Compound & Space group & System & Method & Result \\
\hline
MgZnSn$_{2}$P$_{4}$O$_{16}$ & C2/m & - & HSE & theoretical band gap 4.79 eV \\
Co$_{2}$Ni$_{3}$Pt$_{5}$Cu$_{6}$ & P1 & P1-ordered, unlike-pair fraction 62% & GGA-PBEsol & net magnetic moment 0.37 μB/atom \\